Compound; Space group; System; Method; Remark; Specific surface energy [J m⁻²]; measured
NiCuAl; Imm2, no. 44; (010) facet, t_film = 8.3 Å; PET-OMat-S (machine-learned potential); -; 1.9; -
SiAl₂; P3̄m1, no. 164; (101̄0) facet, t_film = 17.2 Å; GGA-PBE; -; 0.8; -
hcp Fe; P6₃/mmc, no. 194; (0001) facet, t_film = 3.8 Å; GGA-PBE; doubtful; 2.7; Fe (Im-3m): mean surface energy = 2.1 J/m² (generally measured just below the melting point)
AuCdSn₂; P3̄m1, no. 164; (101̄0) facet, t_film = 11.7 Å; PET-MAD-S 1.6 (machine-learned potential); -; 0.6; -
wurtzite CdTe; -; (112̄0) facet, t_film = 13.8 Å; SCAN; doubtful: it includes the strain energy of another functional's geometry; 0.2; -
L21 MnCo₂Ge; -; (110) facet, t_film = 6.0 Å; PET-OMat-S (machine-learned potential); -; 1.9; -
rocksalt TaC; -; (001) facet, t_film = 9.0 Å; WC; doubtful: it includes the strain energy of another functional's geometry; 1.8; TaC (phase not stated): mean surface energy = 1.29 J/m² (1373 K)
CoAgAl₂; P4mm, no. 99; (110) facet, t_film = 4.5 Å; GGA-PBEsol; -; 1.3; -
WMo₂Si₆; C222, no. 21; (001) facet, t_film = 13.1 Å; GGA-PBE; doubtful: it includes the strain energy of another functional's geometry; 1.9; -
Ge2SeTe; Cm; (010) surface, 4.0 Å film; GGA-PBEsol; -; 0.3; -
Rb₂PdTe₂; Immm, no. 71; (100) facet, t_film = 8.0 Å; PET-OMat-S (machine-learned potential); -; 0.4; -
WTiO₄; Cmmm, no. 65; (010) facet, t_film = 3.5 Å; vdW-DF-C09; -; 1.5; -
Ta₂NbC₃; P3̄m1, no. 164; (101̄0) facet, t_film = 5.4 Å; GGA-PBE; doubtful: it includes the strain energy of another functional's geometry; 3.4; -
zincblende ZnS; -; (110) facet, t_film = 5.7 Å; PET-OMat-S (machine-learned potential); -; 0.5; -
MgZnF₄; Cmmm, no. 65; (100) facet, t_film = 6.5 Å; PET-MAD-S 1.6 (machine-learned potential); -; 0.6; -
RhIrO₄; Cmmm, no. 65; (100) facet, t_film = 12.8 Å; MACE-MPA-0 (machine-learned potential); -; 1.3; -